{"formula": "NaTaBr6", "sg": "C2/m", "case": "sheet, 2 layers", "xc": "vdW-DF-cx", "electron affinity (EA) [eV]": 4.96}
{"formula": "orthorhombic GaAlSe3", "sg": "Cmc2_1", "case": "sheet, 1 ML", "xc": "rVV10", "electron affinity (EA) [eV]": 4.31}
{"formula": "ordered ZrSe0.5Te1.5", "case": "sheet", "xc": "r²SCAN", "electron affinity (EA) [eV]": 5.00}
{"formula": "NdZnAsO", "sg": "P4/nmm", "case": "(100) surface, 8.0 Å film", "xc": "GGA-PBEsol", "electron affinity (EA) [eV]": 3.75}
{"formula": "trigonal YAgSe2(11-20) surface", "sg": "P-3m1", "case": "film thickness 12.1 Å", "xc": "LDA", "electron affinity (EA) [eV]": 4.14}
{"formula": "hexagonal lead monoxide (PbO)", "sg": "P6_3mc", "case": "sheet, 2-layer", "xc": "r²SCAN", "remark": "doubtful", "electron affinity (EA) [eV]": 2.27}
{"formula": "rhombohedral strontium hexafluorogermanate (SrGeF6)", "sg": "R-3m", "case": "(11-20) surface plane, film thickness 10.7 Å", "xc": "LDA", "electron affinity (EA) [eV]": 3.98}
{"formula": "monoclinic Cu2Ge3O8(100) surface", "sg": "C2/m", "case": "film thickness 9.6 Å", "xc": "r²SCAN", "remark": "not the ground state", "electron affinity (EA) [eV]": 5.95}
{"formula": "K2S3", "sg": "Cmc21", "case": "(100) surface, 14.3 Å film", "xc": "r²SCAN", "electron affinity (EA) [eV]": 3.22}
{"formula": "rhombohedral ordered Hf0.75Ti0.25S2", "sg": "R-3m", "case": "sheet, 1 ML", "xc": "HSE06+D3", "electron affinity (EA) [eV]": 5.25}
{"formula": "orthorhombic LiSrBi(100) surface", "sg": "Pnma", "case": "film thickness 4.0 Å", "xc": "r²SCAN", "electron affinity (EA) [eV]": 1.66}
{"formula": "VCl3", "sg": "P-31m", "case": "sheet, 1 layer", "xc": "HSE06+D3", "electron affinity (EA) [eV]": 5.24}
{"formula": "tetragonal ordered HgSe0.5Te0.5(100) surface", "sg": "P-4m2", "case": "film thickness 11.2 Å", "xc": "LDA", "electron affinity (EA) [eV]": 4.83}
{"formula": "monoclinic SrAg2Te2(110) surface", "sg": "C2/c", "case": "film thickness 9.7 Å", "xc": "r2SCAN+D3(BJ)-ATM", "electron affinity (EA) [eV]": 3.30}
{"formula": "CaTlTeI", "case": "sheet", "xc": "HISS", "remark": "doubtful", "electron affinity (EA) [eV]": 3.52}
{"formula": "tetragonal gadolinium oxytelluride (Gd2O2Te)", "sg": "I4/mmm", "case": "(101) surface plane, film thickness 11.2 Å", "xc": "r²SCAN", "electron affinity (EA) [eV]": 1.20}